{"formula": "IrFe6Ru2", "sg": "Immm, #71", "xc": "DFT (PBEsol)", "remark": "doubtful", "mean bond length at the Fe site for 12-fold coordination [Å]": 2.537}
{"formula": "hR24-WB3 (10-10)", "case": "7.5 Å slab", "xc": "r2SCAN meta-GGA", "surface energy per unit area [J/m2]": 3.7}
{"formula": "ordered K0.5Na0.5TcCl6", "sg": "R-3m, #166", "xc": "PET-MAD-S 1.6 (machine-learned potential)", "bulk modulus B [GPa]": 13}
{"formula": "ordered CdS0.4Se0.6 (100)", "sg": "Imm2, #44", "case": "4.2 Å slab", "xc": "r2SCAN meta-GGA", "surface energy per unit area [J/m2]": 0.3}
{"formula": "CsCl-type LaAg (110)", "case": "13.3 Å slab", "xc": "WC", "D(E) averaged from about 0.2 eV below to about 0.2 eV above E_F [states/eV per atom]": 1.194}
{"formula": "Ba3SrTaNbO9", "sg": "P3m1, #156", "xc": "r2SCAN meta-GGA", "calculated band gap [eV]": 3.6}
{"formula": "MgLaRhGe2 (100)", "sg": "I-4m2, #119", "case": "10.4 Å slab", "xc": "DFT (PBEsol)", "workfunction [eV]": 3.7}
{"formula": "Hf3SnN2", "sg": "P6_3/mmc, #194", "case": "neutral Sn_Hf (6-fold site), periodic cell with 36 atoms", "xc": "DFT (PBEsol)", "D(E) averaged from about 0.4 eV below to about 0.4 eV above E_F [states/eV per atom]": 0.302}
{"formula": "K2MnHgCl6 (110)", "sg": "P-1, #2", "case": "3.6 Å slab", "xc": "HISS", "remark": "not the ground state; doubtful: the cells may differ in a second way, such as a distortion that only some of them made, so their differences needn't come from the stated change", "calculated band gap [eV]": 3.8}
{"formula": "Zr3CuAl3Si2", "sg": "P31m, #157", "case": "Zn_Al, 1 of 9 replaced", "xc": "r2SCAN+SOC", "D(E) averaged from about 0.4 eV below to about 0.4 eV above E_F [states/eV per atom]": 0.399}
{"formula": "VTe2", "sg": "P-3m1, #164", "case": "Sn_V, 1 of 9 replaced", "xc": "HSE06 hybrid DFT", "D(E) averaged from about 0.4 eV below to about 0.4 eV above E_F [states/eV per atom]": 0.357, "spin polarisation of the electronic states near the Fermi level [%]": 17.35, "total spin moment per cell [μ_B]": 11.24, "largest on-site spin moment [μ_B]": 2.022}
{"formula": "BaNi3P2 (100)", "sg": "C2/m, #12", "case": "6.6 Å slab", "xc": "WC", "workfunction [eV]": 1.9}